Relaxed structures from a DFT study of these cases:
- an O vacancy with added H near the interface of SiO2 on the polar faces of GaN
- an O vacancy near the interface of SiO2 on the polar faces of GaN

They can include metastable forms and reference structures, such as a clean host or a free molecule. Learned potentials proposed many of the starting structures, and made any amorphous part.

A periodic cell (Ga79H6N75O73Si33), relaxed in r2SCAN:
266
Lattice="11.4786 0 0 -0.4415 11.4701 0 0.483 -0.349 25.1699" pbc="T T T"
N 2.335 8.823 0.433
N 8.492 7.176 0.508
N 4.626 11.088 0.602
N 9.413 4.156 0.698
N 6.281 4.855 0.743
N 3.255 5.707 0.715
N 0.15 6.455 0.714
N 5.444 7.985 0.685
N 1.92 0.435 0.844
N 1.041 3.442 0.846
N 10.742 9.537 0.823
N 7.753 10.328 0.841
N 10.346 1.162 0.904
N 7.229 1.899 0.895
N 4.142 2.696 0.964
Ga 4.105 9.321 1.216
Ga 3.75 0.856 1.349
Ga 8.046 5.406 1.266
Ga 1.912 7.036 1.263
Ga 10.285 7.709 1.253
Ga 7.231 8.522 1.324
Ga 1.061 10.063 1.316
Ga 6.79 0.087 1.384
Ga 9.009 2.405 1.435
Ga 2.794 3.97 1.435
Ga 11.154 4.713 1.36
Ga 5.03 6.176 1.37
Ga 0.596 1.677 1.498
Ga 5.912 3.16 1.523
Ga 9.487 10.862 1.493
N 1.929 7.018 3.247
N 10.282 7.747 3.242
N 4.123 9.289 3.217
N 6.783 0.091 3.344
N 3.71 0.861 3.329
N 11.178 4.694 3.317
N 8.09 5.467 3.255
N 5.018 6.227 3.311
N 7.221 8.507 3.277
N 1.053 10.042 3.278
N 0.615 1.649 3.418
N 8.983 2.408 3.387
N 5.899 3.162 3.437
N 2.797 3.949 3.367
N 9.449 10.816 3.416
Ga 3.247 5.742 3.946
Ga 0.151 6.494 3.902
Ga 8.538 7.232 3.935
Ga 5.445 8.02 3.921
Ga 2.38 8.787 3.928
Ga 10.774 9.511 3.945
Ga 1.943 0.347 3.964
Ga 10.32 1.141 4.024
Ga 7.222 1.871 4.009
Ga 4.114 2.65 4.001
Ga 1.031 3.445 3.996
Ga 9.406 4.211 3.962
Ga 6.347 4.968 3.979
Ga 7.667 10.286 3.97
Ga 4.575 11.05 3.958
N 1.927 0.347 5.918
N 7.207 1.881 5.945
N 1.03 3.429 5.928
N 9.403 4.211 5.913
N 6.337 4.969 5.927
N 3.261 5.729 5.893
N 0.159 6.488 5.875
N 8.538 7.243 5.899
N 5.458 8.017 5.894
N 2.383 8.795 5.891
N 10.78 9.523 5.899
N 7.668 10.289 5.926
N 4.578 11.056 5.923
N 10.319 1.129 5.97
N 4.109 2.66 5.951
Ga 8.972 2.418 6.538
Ga 11.18 4.698 6.53
Ga 1.939 7.004 6.503
Ga 10.303 7.756 6.536
Ga 9.447 10.785 6.546
Ga 6.788 0.094 6.569
Ga 3.684 0.859 6.556
Ga 0.628 1.638 6.566
Ga 5.891 3.182 6.555
Ga 2.783 3.961 6.555
Ga 8.086 5.475 6.591
Ga 5.016 6.238 6.571
Ga 7.22 8.512 6.569
Ga 4.145 9.277 6.572
Ga 1.048 10.046 6.574
N 1.964 7.008 8.431
N 6.798 0.099 8.527
N 3.678 0.863 8.508
N 0.641 1.63 8.523
N 8.955 2.415 8.466
N 5.878 3.19 8.503
N 2.753 3.972 8.497
N 11.175 4.677 8.475
N 5.023 6.234 8.536
N 10.297 7.76 8.49
N 7.231 8.518 8.536
N 4.161 9.277 8.547
N 9.469 10.772 8.496
N 8.067 5.47 8.556
N 1.051 10.053 8.553
Ga 10.303 1.135 9.017
Ga 0.194 6.483 9
Ga 7.198 1.909 9.133
Ga 4.084 2.69 9.065
Ga 9.407 4.181 9.13
Ga 2.369 8.756 9.143
Ga 4.58 11.092 9.128
Ga 1.942 0.358 9.229
Ga 1.011 3.421 9.186
Ga 6.298 4.946 9.239
Ga 3.248 5.734 9.178
Ga 8.546 7.245 9.199
Ga 5.494 7.989 9.207
Ga 10.782 9.504 9.208
Ga 7.708 10.302 9.169
N 10.267 1.145 10.895
N 4.022 2.721 10.949
N 0.261 6.483 10.865
N 7.16 1.917 11.082
N 9.391 4.167 11.07
N 3.261 5.727 11.102
N 2.408 8.76 11.093
N 7.775 10.328 11.118
N 4.57 11.112 11.112
N 0.936 3.392 11.211
N 8.545 7.231 11.177
N 5.52 8.012 11.229
N 10.826 9.448 11.25
N 1.964 0.368 11.287
N 6.251 4.917 11.252
Ga 4.163 9.302 11.485
Ga 11.141 4.804 11.604
Ga 6.835 0.121 11.704
Ga 3.783 1.009 11.742
Ga 0.469 1.535 11.707
Ga 8.957 2.377 11.668
Ga 5.755 3.081 11.727
Ga 10.385 7.556 11.67
Ga 9.573 10.868 11.681
Ga 2.754 3.961 11.795
Ga 8.052 5.41 11.769
Ga 1.929 6.96 11.788
Ga 7.307 8.579 11.89
Ga 1.131 9.996 11.92
Ga 4.949 6.228 11.958
O 10.668 6.004 13.055
O 10.999 0.29 13.188
O 4.919 2.005 13.208
H 2.769 3.9 13.319
H 1.714 6.896 13.296
O 8.975 1.952 13.433
O 6.245 11.272 13.446
O 8.216 5.27 13.56
O 7.443 8.899 13.684
O 1.508 9.735 13.666
O 4.843 6.332 13.785
Si 9.64 5.542 14.241
Si 9.862 0.891 14.255
Si 7.114 10.319 14.405
Si 5 2.388 14.811
O 8.54 11.081 14.75
O 6.1 3.6 14.868
O 3.212 8.045 14.901
Si 2.43 9.461 14.944
O 10.173 4.209 14.96
O 3.588 10.612 14.959
Si 3.976 6.636 15.116
O 3.551 2.877 15.335
O 2.859 5.452 15.321
O 9.666 6.791 15.272
O 10.621 1.642 15.469
O 5.476 1.165 15.744
O 1.019 3.468 15.673
O 6.143 10.202 15.713
Si 10.932 3.17 15.932
Si 2.531 3.988 15.928
O 7.415 5.803 16.03
Si 4.78 11.045 15.978
Si 6.819 4.276 16.159
O 1.581 9.526 16.306
Si 8.563 6.909 16.436
O 4.832 6.75 16.53
O 7.944 3.254 16.7
O 8.229 8.487 16.652
O 10.543 9.838 16.853
O 5.663 4.404 17.295
O 10.392 3.319 17.47
O 2.655 4.074 17.514
Si 0.535 9.554 17.509
Si 9.062 9.615 17.485
O 4.273 10.766 17.487
O 8.149 10.938 17.676
Si 5.312 5.898 17.848
O 9.161 6.436 17.864
Si 8.861 3.167 18.044
O 0.559 8.128 18.3
O 0.953 10.755 18.533
O 6.644 6.394 18.68
O 8.618 1.782 18.823
Si 2.787 4.83 18.917
O 4.102 5.785 18.907
Si 4.917 -0.215 19.018
Si 8.05 0.281 18.988
O 9.415 9.159 19.007
O 6.459 0.242 19.141
O 8.395 4.327 19.086
Si 8.177 5.936 19.057
O 1.498 5.765 19.205
O 4.027 1.119 19.274
Si 1.029 7.264 19.593
O 2.95 3.622 19.958
O 4.07 10.009 20.003
Si 1.236 -0.173 20.061
O 2.305 8.015 20.239
O 1.68 1.369 20.277
Si 3.164 2.062 20.284
O 8.188 11.043 20.334
Si 9.471 10.067 20.357
O 8.639 6.586 20.453
O 10.736 11.062 20.483
O 11.271 7.1 20.649
Si 2.913 9.343 20.939
O 1.728 10.439 21.058
Si 9.809 7.328 21.296
O 9.516 8.914 21.475
O 3.997 2.151 21.663
O 5.386 -0.002 22.328
O 3.287 8.896 22.464
Si 4.871 1.437 22.8
O 9.7 6.717 22.819
O 5.771 8.923 23.403
O 4.956 4.431 23.504
O 11.099 4.554 23.537
O 1.162 7.612 23.501
O 6.087 2.199 23.566
O 9.815 2.192 23.614
O 8.4 4.379 23.628
O 2.363 5.006 23.557
O 1.157 1.155 23.724
O 7.011 6.526 23.651
O 7.825 -0.282 23.798
O 4.314 6.873 23.796
O 8.359 8.6 23.827
Si 2.328 8.667 23.773
O 9.95 10.617 23.821
Ga 5.638 10.663 23.777
O 3.737 0.998 23.946
Ga 0.798 5.864 23.922
Si 8.567 7.014 23.937
O 1.678 10.165 23.868
Si 9.828 3.732 24.042
Ga 6.641 3.967 23.962
Ga 10.892 0.858 24.099
Si 3.813 5.346 24.087
Si 5.773 7.523 24.084
Si 8.483 10.135 24.239
Si 2.348 0.244 24.252
H 7.683 1.517 25.038
H 1.534 3.04 24.992
H 11.17 9.308 24.976
H 4.703 2.371 25.118
